Calculated properties

| crystal | case | theory | remark | net Mo growth per cycle (400 °C) [atoms/nm²] |
|---|---|---|---|---|
| thermal ALD of Mo on Mo(110) from MoO2Br2, then CH3OH | doses: 10 Pa for 2 s then 100 Pa for 10 s, with 5 s purges | a mean-field microkinetic model on r2SCAN+rVV10//rev-vdW-DF2 (worse than guessing on published processes) | this model missed its lab check; saturation is unsure, as dense layers rebuild the surface; no growth of Mo, with solid MoO2 favoured; that may be false, as this functional puts deposition too far uphill | 0.00 |